1. non-crystalline Ga-Zn oxide of metal composition Ga:Zn = 5:1, Ga atom (bonded to 4 O; 3.59 Å from the defect) at interstitial H (charge -1; as H on metal; nearest metals Ga at 1.6 Å, Ga at 2.3 Å, Ga at 2.6 Å, Ga at 3.0 Å and Ga at 3.2 Å): LAK on r2SCAN geometries (remark: such values missed their lab check; a learned potential made the glass; usually not the lowest form at this charge) ⁷¹Ga quadrupole coupling constant (C_Q) -34.2 MHz
2. a-Ga₂O₃, Ga atom (bonded to 4 O at 1.83 to 1.88 Å) (the higher in coupling of 2 such), melt-quench model no. 5, without defects: r2SCAN with semicore states (remark: such values missed their lab check; a learned potential made the glass) ⁷¹Ga quadrupole coupling constant (C_Q) 12.6 MHz
3. amorphous mixed oxide of indium, gallium and zinc in the atomic proportions 1:4:1, Ga atom (bonded to 4 O at 1.83 to 1.89 Å) (the lower in coupling of 2 such), melt-quench model no. 4, without defects: r2SCAN with semicore states (remark: such values missed their lab check; a learned potential made the glass) ⁷¹Ga quadrupole coupling constant (C_Q) 13.4 MHz
4. non-crystalline In-Ga oxide of metal composition In:Ga = 1:2, Ga atom (with a share of the trapped electrons; neighbours O at 1.87, 1.96 and 2.21 Å; nearest metal In at 2.68 Å; 1.25 Å from the defect) at an O vacancy (charge 0; the missing O was bonded to 1 In and 2 Ga; nearest metals Ga at 1.2 Å, In at 2.2 Å, Ga at 2.6 Å, Ga at 2.8 Å and Ga at 3.5 Å): DFT-r2SCAN (remark: such values missed their lab check; a learned potential made the glass) ⁷¹Ga quadrupole coupling constant (C_Q) 31.2 MHz, electric field gradient asymmetry parameter 0.34
5. non-crystalline Ga-Zn oxide of metal composition Ga:Zn = 2:1, Ga atom (bonded to 5 O; to 4 O without the defect; 1.87 Å from the defect) at an O vacancy (charge +2; the missing O was bonded to 3 Ga; nearest metals Ga at 1.9 Å, Ga at 1.9 Å, Ga at 2.1 Å, Ga at 3.2 Å and Zn at 3.5 Å): HSE06 on r2SCAN geometries (remark: such values missed their lab check; a learned potential made the glass; includes a lasting rearrangement of the glass) ⁷¹Ga quadrupole coupling constant (C_Q) 19.8 MHz
6. non-crystalline In-Ga oxide of metal composition In:Ga = 1:1, Ga atom (bonded to 6 O; 3.33 Å from the defect) at interstitial H (charge +1; as a hydroxyl; nearest metals Ga at 2.4 Å, In at 2.6 Å, In at 2.6 Å, In at 2.7 Å and In at 2.9 Å): DFT-r2SCAN (remark: such values missed their lab check; a learned potential made the glass) ⁷¹Ga quadrupole coupling constant (C_Q) 18.9 MHz, electric field gradient asymmetry parameter 0.42
7. non-crystalline In-Ga oxide of metal composition In:Ga = 1:5, Ga atom (bonded to 5 O; 2.40 Å from the defect) at interstitial H (charge +1; as a hydroxyl; nearest metals Ga at 2.4 Å, Ga at 2.5 Å, Ga at 2.7 Å, Ga at 2.7 Å and In at 3.5 Å): HSE06 on r2SCAN geometries (remark: such values missed their lab check; a learned potential made the glass; includes a lasting rearrangement of the glass) ⁷¹Ga quadrupole coupling constant (C_Q) -15.7 MHz
8. amorphous mixed oxide of indium, gallium and zinc in the atomic proportions 1:3:2, Ga atom (bonded to 4 O; 3.47 Å from the defect) at interstitial H (charge +1; as a hydroxyl; nearest metals Zn at 2.5 Å, Zn at 2.5 Å, In at 2.6 Å, In at 2.7 Å and In at 2.8 Å): LAK on r2SCAN geometries (remark: such values missed their lab check; a learned potential made the glass) ⁷¹Ga quadrupole coupling constant (C_Q) 11.0 MHz